DFT results

[r2SCAN] BaMgAg (space group P4/nmm), neutral Mg vacancy, 24-atom cell: near-Fermi-level density of states (DOS, window half-width ≈ 0.4 eV) = 0.720 states/eV per atom
[GAM] Al2Ga2PSbAs2 (space group Pm, #6): heat of formation = -0.01 eV per atom
[r²SCAN+D3(BJ)-ATM] Pd9AuSn2 (space group P4/mmm), neutral Au-on-Sn antisite, 24-atom cell, from the pure elements: formation energy E_f = 1.60 eV
[r2SCAN] Ca5Ag (space group P4/mmm), (110) surface, 8.0 Å film: nearest-neighbor distance averaged over all atoms = 3.471 Å, film thickness measured between the outermost atomic centers = 5.494 Å, shortest nearest-neighbor distance = 3.049 Å
[HSE06] Ba4SbBr5(110) (space group C2/m, #12), film 19.0 angstroms in thickness: nearest-neighbor distance averaged over all atoms = 3.243 Å, film thickness measured between the outermost atomic centers = 18.03 Å, shortest nearest-neighbor distance = 3.032 Å
[r²SCAN+D3(BJ)] Cu2Te (space group Cmcm, #63), neutral Cu monovacancy (VCu) (11-fold site), 36-site supercell: near-Fermi-level density of states (DOS, window half-width ≈ 0.4 eV) = 0.406 states/eV per atom
[optPBE-vdW] Mo4WSe10 (space group Cm, #8), atomically thin sheet, 1 layer thick: E_vac − E_CBM = 4.05 eV
[r²SCAN+rVV10] wurtzite InN (space group P63mc, #186), Ag substitutional on In (AgIn), 1/18 substitution: total spin moment per cell = 2.074 μ_B, largest on-site spin moment = 0.385 μ_B
[r2SCAN] AlCuIrRu(110) (space group P4mm, #99), film 4.0 angstroms in thickness: near-Fermi-level density of states (DOS, window half-width ≈ 0.2 eV) = 1.098 states/eV per atom
[RS-DDH] GaInSe3 (space group Cc, #9): calculated maximum gap around the Fermi energy = 1.889 eV, calculated E_gap (HOMO-LUMO) = 1.889 eV
[HISS+SOC] Cu2RhI6 (space group R-3): near-Fermi-level density of states (DOS, window half-width ≈ 0.4 eV) = 0.608 states/eV per atom
[r2SCAN] Ag2GeS3 (space group Cm, #8), Pb substitutional on Ag (PbAg), 1/12 substitution: unit-cell parameter a = 7.071 Å, b-axis lattice constant = 11.80 Å, cell parameter along the c axis = 6.583 Å, avg. dopant–NN distance (4 neighbors) = 2.863 Å, per-atom volume change ΔV/V_0 = 2.261 %
[PBEsol] NpY3H8 (space group Pm-3m, #221) (remark: not the ground state): E_mix (ref. NpH2 and YH2, both Fm-3m) = 2.380 meV atom⁻¹, Voigt-Reuss-Hill Poisson ratio ν_VRH = 0.263, polycrystalline longitudinal elastic wave velocity v_l = 4.968 km/s, polycrystalline transverse sound velocity = 2.818 km/s, Debye temperature derived from elastic moduli = 413.9 K
[HSE06] Ga3BN3P (space group P3m1, #156): calculated maximum gap around the Fermi energy = 1.376 eV, calculated E_gap (HOMO-LUMO) = 1.376 eV
[PBEsol] Ag4YMg6 (space group P-6m2, #187), Mn substitutional on Mg (MnMg) (13-fold site), 1/18 substitution: near-Fermi-level density of states (DOS, window half-width ≈ 0.4 eV) = 0.471 states/eV per atom, DOS spin polarization near E_F = -8.91 %, total spin moment per cell = 4.187 μ_B, largest on-site spin moment = 4.033 μ_B
[rVV10] Mo3NbSe4Te4 (space group P3m1, #156), I substitutional on Te (ITe) (site 2 of 4), doped with 25% iodine (remark: doubtful: the average over energy may be far from the value at the Fermi level itself, and can even change the other way): near-Fermi-level density of states (DOS, window half-width ≈ 0.4 eV) = 0.255 states/eV per atom
[PBEsol+DMFT] wurtzite GaP, vanadium substitutional on Ga, 1/18 substitution: largest paramagnetic-state d-shell local moment at long times = 2.137 μ_B, maximum instantaneous local moment of a d shell = 2.499 μ_B
[HSE06] TiSiO4 (space group P21/c): calculated band gap = 3.25 eV
[LDA] cubic perovskite ZrBaO3, Hf substitutional on Ba (HfBa), 1/8 substitution (remark: doubtful: the moment doesn't fit the electron count, so bands are partly filled on this k-mesh): total spin moment per cell = 1.004 μ_B, largest on-site spin moment = 0.487 μ_B
[r²SCAN+rVV10] Rh4Cu3Ag2 (space group Imm2): near-Fermi-level density of states (DOS, window half-width ≈ 0.4 eV) = 1.101 states/eV per atom
[PBEsol+DMFT] Al3CrLa3Ge2 (space group P31m, #157), neutral antisite Cr on the Al sublattice (CrAl), 27-site supercell: largest paramagnetic-state d-shell local moment at long times = 3.918 μ_B, maximum instantaneous local moment of a d shell = 4.084 μ_B
[r2SCAN] GaAgPd2(110) (space group P4/mmm, #123), film 4.1 angstroms in thickness (remark: doubtful): near-Fermi-level density of states (DOS, window half-width ≈ 0.2 eV) = 0.485 states/eV per atom
[r2SCAN] InLiP2O7 (space group P21, #4), Zn substitutional on In (ZnIn), 1/4 substitution: total spin moment per cell = 1 μ_B, largest on-site spin moment = 0.166 μ_B
[HSEsol] Ni5FeMn4(110) (space group C2/m, #12), film 7.7 angstroms in thickness (remark: doubtful: it includes the strain energy of another functional's geometry): surface energy σ = 2.10 J/m²